formula & space group & experimental value & method & remark & result \\
\hline
SnHgK2Te4 & I-42m, No. 121 & - & r2SCAN & - & VRH shear modulus G 10.48 GPa; polycrystalline Young's modulus (Hill) 26.39 GPa; elastic constant C$_{11}$ 29.82 GPa; elastic constant C$_{12}$ 12.81 GPa; elastic constant C$_{13}$ 8.15 GPa; elastic constant C$_{33}$ 47.88 GPa \\
Bi$_8$S$_9$O$_3$ & P1, no. 1 & - & MACE-MPA-0 (machine-learned potential) & - & VRH shear modulus G 5.44 GPa; polycrystalline Young's modulus (Hill) 14.82 GPa; highest Γ-point phonon frequency of the simulation cell 467.1 cm⁻¹; Poisson's ratio (Voigt–Reuss–Hill average) 0.363; polycrystalline longitudinal sound velocity 1.970 km/s; transverse acoustic velocity v$_T$ in polycrystalline form 0.914 km/s \\
Sc$_4$NbCo$_5$ & P4/mmm, no. 123 & - & PET-OMat-S (machine-learned potential) & - & VRH shear modulus G 53.82 GPa; polycrystalline Young's modulus (Hill) 140.0 GPa; elastic constant C$_{11}$ 189.7 GPa; elastic constant C$_{12}$ 86.23 GPa; elastic constant C$_{13}$ 79.97 GPa; elastic constant C$_{33}$ 181.7 GPa \\
Co$_2$Ni$_3$ & C2/m, no. 12 & Co0.4Ni0.6 (alloy, Fm-3m): Young's modulus 199.07 GPa (film, electrodeposited) & MEAM (force field) & - & VRH shear modulus G 89.61 GPa; polycrystalline Young's modulus (Hill) 233.7 GPa; highest Γ-point phonon frequency of the simulation cell 309.0 cm⁻¹; Poisson's ratio (Voigt–Reuss–Hill average) 0.304; polycrystalline longitudinal sound velocity 5.990 km/s; transverse acoustic velocity v$_T$ in polycrystalline form 3.180 km/s \\
BaGe$_3$TeSe$_3$ & Cm, no. 8 & - & PET-OMat-S (machine-learned potential) & - & VRH shear modulus G 10.44 GPa; polycrystalline Young's modulus (Hill) 26.95 GPa; highest Γ-point phonon frequency of the simulation cell 217.1 cm⁻¹; Poisson's ratio (Voigt–Reuss–Hill average) 0.291; polycrystalline longitudinal sound velocity 2.636 km/s; transverse acoustic velocity v$_T$ in polycrystalline form 1.431 km/s \\
K2NaNbO4 & I-4 & - & SevenNet-l3i5 (machine-learned potential) & - & VRH shear modulus G 12.99 GPa; polycrystalline Young's modulus (Hill) 34.89 GPa; elastic constant C$_{11}$ 60.27 GPa; elastic constant C$_{12}$ 28.27 GPa; elastic constant C$_{13}$ 32.65 GPa; elastic constant C$_{33}$ 36.93 GPa \\
MgSc$_2$Ir & P4/mmm, no. 123 & - & PET-OMAD-S (machine-learned potential) & doubtful: it relaxed to a cell whose proportions differ from the given one's by over 8% & VRH shear modulus G 27.62 GPa; polycrystalline Young's modulus (Hill) 72.33 GPa; elastic constant C$_{11}$ 112.6 GPa; elastic constant C$_{12}$ 53.94 GPa; elastic constant C$_{13}$ 60.72 GPa; elastic constant C$_{33}$ 57.03 GPa \\
Sr$_6$Sn$_2$O & P$\bar{3}$m1, no. 164 & - & PBEsol & - & VRH shear modulus G 18.47 GPa; polycrystalline Young's modulus (Hill) 46.37 GPa; elastic constant C$_{11}$ 68.47 GPa; elastic constant C$_{12}$ 15.38 GPa; elastic constant C$_{13}$ 11.65 GPa; elastic constant C$_{33}$ 69.58 GPa \\